First-principles data

formula; space group; method; magnetization M [μB per atom]
Sr2CaBN3; P4/mmm; r²SCAN; 0.00